Computed values

formula & space group & functional & result \\
\hline
K4FeSb3S8 & P-1 & HSE06 & calculated lowest direct bandgap 2.16 eV; calculated E$_{g}$ (with SOC) 2.14 eV \\
Pr$_{7}$O$_{8}$Te$_{2}$ & I4mm & r2SCAN+D4 & density ρ 6.09 g/cm3; decomposition energy ΔE$_{d}$ (compound minus competing phases) 107 meV/atom; density of states at the Fermi energy 0.14 per eV per atom \\
SrMgTe$_{2}$ (strontium magnesium telluride) & P$\bar{3}$m1 & r2SCAN+rVV10 & E$_{f}$ -1.47 eV per atom \\
Li2TiSiO5 & P4/nmm & r2SCAN & density ρ 3.11 g/cm3; decomposition energy ΔE$_{d}$ (compound minus competing phases) -16 meV/atom; atomisation energy per atom 5.92 eV per atom \\